Computed values

Q: What does DFT-r2SCAN give for Rb5Ni2FeO6 (I-42d)?
A: The highest spin moment of any atom is 3.780 Bohr magnetons.

Task: estimate the revTPSS result for Zr2HfO6 (I4/mmm) (at p = 6 GPa).
Answer: computed min. direct gap 3.771 eV

Task: estimate the DFT-PBEsol result for vacancy-ordered double perovskite Cs2TiCl6.
Answer: low-frequency dielectric constant 7

Task: estimate the rSCAN result for Ba2ZrSnO6 (P4/mmm) (uniaxially strained by -0.5% along [100]).
Answer: volume 14 Å³ per atom

Task: estimate the DFT-PBEsol result for γ-FeSi2.
Answer: enthalpy of formation -0.4 eV per atom
As measured, FeSi2 (Cmce) has a formation enthalpy of -81.6 kJ/mol (298 K).

Q: What does DFT (LDA) give for MgZnO2 (Ima2)?
A: The ρ is 4.219 g cm⁻³, the average nearest-neighbour interatomic distance is 1.924 Å, the lattice constant a is 6.454 Å, the unit cell dimension b is 7.703 Å and the c-axis length is 7.708 Å.

Q: What does PET-OMAD-S (machine-learned potential) give for PtIr2Al6 (Pmmm) (ε_biax = +1% in the (001) plane)?
A: The volume is 17 Å³ per atom.

Q: What does WC give for Pt2CuZn (Fm-3m) (remark: doubtful)?
A: The electronic density of states near the Fermi level (within about 0.2 eV) is 0.172 states/eV per atom.